First-principles data

monoclinic hafnia [P2₁/c, no. 14], Nb(Hf)-Al(Hf), charge +1, spin 1/2, about C1 symmetry, nucleus: Hf with 7 O at 2.03 to 2.28 Å, 2.28 Å from the atom with the most spin
functional: r2SCAN on HSE06 geometries
remark: a lower, rearranged state exists; the isotropic part lacks core polarization
isotropic ¹⁷⁷Hf hyperfine coupling a: -14.8 MHz
axial ¹⁷⁷Hf hyperfine coupling b (A∥ = a + 2b): -0.73 MHz

ordered Hf₀.₅Zr₀.₅O₂ [Pc, no. 7], N(O)-F(O), polar orthorhombic phase, Hf and Zr in alternate (001) planes, charge -1, spin 1/2, on the O site with 1 Hf and 2 Zr at a mean 2.11 Å and the O site with 2 Hf and 2 Zr at a mean 2.19 Å, about C1 symmetry, nucleus: Hf with 7 O at 2.05 to 2.26 Å, 3.24 Å from the atom with the most spin
functional: DFT-HSE06
remark: hardly checked against measurements for such a metal; the isotropic part lacks core polarization
isotropic ¹⁷⁷Hf hyperfine coupling a: -8.06 MHz
axial ¹⁷⁷Hf hyperfine coupling b (A∥ = a + 2b): 2.73 MHz

hafnon (hafnium silicate), V(Si)-Ti(Hf), charge -3, spin 1/2, about Cs symmetry, nucleus: Hf with 8 O at 1.97 to 2.40 Å, 2.12 Å from the atom with the most spin
functional: DFT-HSE06
remark: the isotropic part lacks core polarization
isotropic ¹⁷⁷Hf hyperfine coupling a: 0.23 MHz
axial ¹⁷⁷Hf hyperfine coupling b (A∥ = a + 2b): 1.46 MHz